First-principles data

- AgSeS3 in C2: PBE net magnetization 0.00 μB/atom